Calculated properties

rev-vdW-DF2 run on Re2O4Cl5 (space group P1), biaxially strained by +1.5% in the (001) plane (remark: doubtful) finished: hole eff. mass (directional harmonic avg.) = 6.173 m_e
MACE-MPA-0 (machine-learned potential) run on TaNbP2 (space group Pmm2) (remark: without LO-TO splitting) finished: ω_max(Γ) = 252 cm^-1